Simulation summary

crystal & symmetry & method & result \\
\hline
PrBi2O4Cl & P4/mmm, tetragonal & r2SCAN & bulk modulus divided by modulus of rigidity 2.17; vl 3.87 km/s; vt 2.07 km/s; average speed of sound 2.31 km/s; Debye temperature 264 K; lower limit of lattice thermal conductivity 0.66 W/m·K \\
Sc4AsSe4 & I4/m, tetragonal & r2SCAN & real part of the dielectric constant at a wavelength of 633 nm 7.7; imaginary permittivity ε″ at 633 nm 6.4 \\
BiNi2Se3 & P-3m1 & r2SCAN & calculated band-gap energy 0.00 eV \\
Cs2Li3I5 & C2/m, monoclinic & r²SCAN+rVV10 & calculated volume deformation potential of the minimum direct band gap -1.89 eV; modulus of hydrostatic compression 14.1 GPa \\